Computed values

crystal; space group; functional; result
Ca₂AuGa₃; #8; r2SCAN; "stiffness matrix element C44 43.4 GPa; stiffness matrix element C55 33.2 GPa; stiffness matrix element C66 45.6 GPa; stiffness matrix element C15 3.0 GPa; stiffness matrix element C25 7.8 GPa; stiffness matrix element C35 4.2 GPa"
Ti₃ZnO; #63; r2SCAN; "stiffness matrix element C11 287 GPa; stiffness matrix element C12 112 GPa; stiffness matrix element C13 105 GPa; stiffness matrix element C22 259 GPa; stiffness matrix element C23 89.4 GPa; stiffness matrix element C33 277 GPa"